At the rev-vdW-DF2 level, Pd in place of one Zr atom 4.6 Å below the Si-terminated ZrSi2(021) surface (axes c < a < b) shows a height of Pd above the clean surface's top atoms of -3.96 Å, a displacement of Pd from the lattice site of 0.79 Å, a distance from Pd to the nearest Si of 2.45 Å, a Bader charge of Pd of -0.68 e and a largest displacement of a host atom of 0.31 Å. At the rev-vdW-DF2 level, Pd in place of one Ti atom in the top plane of the Si/Ti-terminated C54-TiSi2(131) surface (axes a < b < c) shows a height of Pd above the clean surface's top atoms of -0.38 Å, a displacement of Pd from the lattice site of 0.35 Å, a distance from Pd to the nearest Si of 2.49 Å, a distance from Pd to the nearest Ti of 2.86 Å, a Bader charge of Pd of -0.72 e and a largest displacement of a host atom of 0.14 Å.